Simulation summary

At the r2SCAN level, PtCaGeSi₂ (I4mm) shows a near-Fermi-level density of states (DOS, window half-width ≈ 0.4 eV) of 0.266 states/eV per atom. At the HSE06 level, NiRh₂MgC (P4/mmm) (remark: doubtful: the average over energy may be far from the value at the Fermi level itself, and can even change the other way) shows a near-Fermi-level density of states (DOS, window half-width ≈ 0.4 eV) of 0.151 states/eV per atom. At the WC level, a Hf(Ti) center (site 1 of 3) in Ga₂Ti₅N₃ (R3̄m) (20% Hf) shows a near-Fermi-level density of states (DOS, window half-width ≈ 0.4 eV) of 0.458 states/eV per atom. According to vdW-DF2, Te₃As₄ (C2/m) has a near-Fermi-level density of states (DOS, window half-width ≈ 0.4 eV) of 0.176 states/eV per atom.